elementary step [CH3][N]1[Si]2[N]([CH3])[C]12[CH3]* → cyclo[C(CH3)N(CH3)SiN(CH3)]* on the Ru(10-11) surface
functional: harmonic transition-state theory on optB88-vdW//rev-vdW-DF2
remark: the same calculation in rev-vdW-DF2 missed its lab check on barriers; a bond is so stretched that an adsorbate may be little more than its pieces; further bonds break past the saddle
log10 of the rate constant of the forward reaction in s⁻¹ at 200 °C: 11.2
log10 of the rate constant of the forward reaction in s⁻¹ at 300 °C: 11.6
log10 of the rate constant of the forward reaction in s⁻¹ at 400 °C: 11.8

reaction SiH3N(CH3)2* → N(CH3)2* + SiH3* on Si-terminated IrSi(011) (axes b < a < c) precovered with 2.5 CH2CHCH2 per nm², 1.57 nm² cell
functional: harmonic transition-state theory on optB88-vdW//rev-vdW-DF2
remark: the same calculation in rev-vdW-DF2 missed its lab check on clean surfaces' barriers; the layer rearranges into a higher form than its reference, and a lower one may exist; it may split as it lands; the path may rise further; only an estimate, as no saddle converged; may be too fast, as any rise to the separated fragments isn't counted
log10 of the rate constant of the forward reaction in s⁻¹ at 200 °C: 9.8
log10 of the rate constant of the forward reaction in s⁻¹ at 300 °C: 10.3
log10 of the rate constant of the forward reaction in s⁻¹ at 400 °C: 10.6